Calculated properties

Task: estimate the HSE06 ΔSCF on r2SCAN geometries result for C on O's site next to Nb on Hf's site in monoclinic HfO2 in P21/c (charge -1, on the O site with 4 Hf at 2.14 to 2.25 Å, atom: C with 1 Nb at 1.92 Å and 3 Hf at 2.20 to 2.25 Å, part of the defect) (remark: such values missed their lab check).
Answer: C 1s core-level shift with respect to the carbon interstitial in the +4 charge state -11.45 eV

Q: What does DFT (PBEsol) give for an ordered alloy with Pb substituting for 1 of 16 Cu atoms in copper in Fm-3m (neutral Cu15Pb cell, space group Im-3m)?
A: The average lattice parameter a referred to the host unit cell is 3.651 Å.

Task: estimate the rev-vdW-DF2 result for the reaction CH3OH* → CH3* + OH* on Ir(111) precovered with 1.9 (Cp) per nm² (A = 1.61 nm²) (remark: this method missed its lab check on clean surfaces' barriers; the layer has a lower arrangement that the search missed; it binds differently on the clean surface; the clean surface's cell may differ in width).
Answer: E_TS(covered) − E_TS(clean), both relative to the gas phase -0.15 eV

Task: estimate the DD-RSH-CAM result for Co on Ge's site in alpha-quartz GeO2 in P3121 (remark: this method missed its lab check on levels).
Answer: photoluminescence linewidth at 300 K for recombination of a conduction-band electron with the defect in charge state 0 0.82 eV

Task: estimate the PBEsol on rescaled r2SCAN geometries result for Br bound to the Ti vacancy in titanium trialuminide in I4/mmm (Br coordinated by 3 Ti and 9 Al, one Al displaced from its lattice site onto the Ti sublattice) (remark: not checked against measurements).
Answer: vacancy trapping energy of interstitial bromine neglecting zero-point energy (positive when trapping is favorable) 3.71 eV and Br–vacancy binding energy (relative to interstitial Br, positive for attraction, with r2SCAN ZPE correction) 3.71 eV

Q: What does optB88-vdW//rev-vdW-DF2 give for H2 adsorbed on PF3-precovered Mo(110) with 3.6 PF3 per nm² (A = 1.12 nm²) (remark: the same calculation in rev-vdW-DF2 missed its lab check on clean surfaces; it may split as it lands)?
A: The E_ads (negative if bound) is -0.46 eV.

Q: What does r2SCAN+rVV10 give for a bilayer of GaSe-type In2SeTe (Te-In-In-Se from the bottom) on GaSe-type In2SeTe (Se-In-In-Te from the bottom) with its upper layer shifted 5/12 of the cell's long diagonal from AbbA AbbA stacking (sites lettered from the bottom, anions in capitals, AbbA BccB is at 1/3) (remark: not checked against measurements)?
A: The ΔE vs. AbbA BccB stacking is 10.73 meV per unit cell, the perpendicular distance between facing atomic planes of neighbouring layers is 3.510 Å and the Δφ (electrostatic potential in vacuum, above minus below) is -17.2 mV.

Q: What does PBE0-D3(BJ) on r2SCAN+rVV10 geometries give for the reaction Ta-O + HBr → Ta-Br + H-O of one molecule with one Ta-O bond in amorphous-phase Ta2O5 (single site chosen for a low-energy TS and product: bond length 1.9 Å, Ta under attack bound to 5 O, departing O bound to 2 Ta with a bond angle of 147°) (remark: a learned potential made the glass)?
A: The calculated supercell bandgap at the Γ point prior to insertion of the molecule is 5.48 eV and the calculated Γ-point band gap of the supercell in the pre-reaction complex is 5.37 eV.

Task: estimate the LAK with a full core hole on r2SCAN geometries result for an O atom (neighbours Zn at 1.98 Å (which has 4 O), Zn at 2.05 Å (4 O), Zn at 2.05 Å (4 O), In at 2.22 Å (5 O); 2.46 Å from the defect) at an O vacancy (charge +2; the missing O was bonded to 1 In and 3 Zn; nearest metals Zn at 2.2 Å, In at 2.3 Å, Zn at 2.3 Å, Zn at 2.5 Å and Zn at 3.3 Å) in amorphous oxide of In and Zn in the atomic ratio 1:5 (remark: such values missed their lab check; a learned potential made the glass).
Answer: O K-edge absorption onset shift relative to the same atom without the defect -0.23 eV and O K-edge absorption centroid shift relative to the same atom without the defect -0.29 eV

Task: estimate the r2SCAN+rVV10 result for the band of the Si-O stretch of OH bonded to Si (the lower in wavenumber of 2 such; 11 modes per cell) on (0001) face of 4H-SiC with each surface silicon capped by a single OH group (simulation cell of 1.0 nm²) (remark: an idealized termination).
Answer: harmonic vibrational frequency of the band's lowest mode 839 cm^-1 and highest harmonic frequency in the band 868 cm^-1

Task: estimate the transition-state theory with Eckart tunneling on PW6B95-D3(BJ)//ωB97X-D3(BJ) result for gas-phase CH4 activation by Ru(PF3)4 through oxidative addition to yield RuH(CH3)(PF3)4 (remark: the same calculation in ωB97M-V missed its lab check on rates; may be far slower at low pressure).
Answer: log₁₀[k_∞(100 °C)/(cm³ molec⁻¹ s⁻¹)] -18.4, log₁₀[k_∞(200 °C)/(cm³ molec⁻¹ s⁻¹)] -17.4, log₁₀[k_∞(300 °C)/(cm³ molec⁻¹ s⁻¹)] -16.6 and log₁₀[k_∞(400 °C)/(cm³ molec⁻¹ s⁻¹)] -16.1

Task: estimate the optB88-vdW//rev-vdW-DF2 result for the surface reaction CNH2_ads → CNH_ads + H_ads on CoSi2(110), Co/Si termination (remark: the same calculation in rev-vdW-DF2 missed its lab check).
Answer: forward barrier E_a,fwd, referenced to the adsorbed reactant 1.13 eV

Task: estimate the hybrid DFT (HSE06) result for Ti-site Pt (Pt_Ti) in antiferrodistortive STO (spin state with total moment 1 μB for defect charge +1 and 0 μB for defect charge 0) (remark: the carrier changes its orbital on the way; depends on the cell's size; may include a distortion of the host itself; from an extrapolated curve; such barriers missed their lab check, and real ones can be far lower).
Answer: classical hole capture barrier at charge 0 from the configuration coordinate diagram 0.02 eV

Task: estimate the PBEsol ΔSCF on HSE06 geometries result for a Ge atom (bonded to 3 Ge at 2.51 to 2.61 Å; 0.0 Å from the defect's centre; 0.2 Å into the Ge from the interface) at a Ge dangling bond (backed by three Ge) (charge -1; 0.2 Å into the Ge from the interface) in a stack of HfO2/Ge(001) (remark: atoms' shifts narrowly missed their lab check; one small model of the interface).
Answer: Ge 2p core-level shift (CLS) referenced to the same atom in the defect-free cell -0.77 eV, Ge 2p chemical shift due to initial-state effects, relative to the same atom in the defect-free system -0.72 eV and core-hole screening contribution to the Ge 2p shift with respect to the same atom in the absence of the defect -0.05 eV

Task: estimate the DFT (r2SCAN) result for B-site Bi (Bi_B) in cubic boron arsenide (defect charge of 0) (remark: such values missed their lab check; one k-point can split like atoms by about 0.3 eV).
Answer: initial-state As 3d core-level binding energy shift relative to the pristine crystal, averaged over 3 atoms at 2.6 Å from the defect center (lower value of 2 inequivalent site types at that distance) -0.15 eV and initial-state ΔE_B(As 3d) w.r.t. perfect crystal (one atom at r = 2.6 Å from defect center, higher-valued of 2 site types at this r) 0.10 eV

Task: estimate the HSE06 on r2SCAN geometries result for an O atom (bonded to 2 In and 1 Zn; 3.99 Å from the defect) at an O vacancy (charge +2; the missing O was bonded to 4 In; nearest metals In at 2.2 Å, In at 2.5 Å, In at 2.5 Å, In at 2.6 Å and In at 3.1 Å) in amorphous indium gallium zinc oxide with an atomic ratio of In:Ga:Zn = 4:1:1 (remark: such values missed their lab check; a learned potential made the glass).
Answer: C_Q(¹⁷O) 6.04 MHz